DFT results

boron atom in an interstitial hole at the Σ5 (310)[001] symmetric tilt coincidence-site-lattice boundary in CsCl-structure RuAl (most energetically favourable site, 1 impurity atom per 0.84 nm²) was studied in r²SCAN, where its minimum B-Ru distance from the solute equals 2.04 Å, its minimum B-Al distance from the solute equals 2.33 Å, its QTAIM charge of the B solute equals -0.22 e and its atomic volume of the B solute (Voronoi) equals 10.9 Å^3.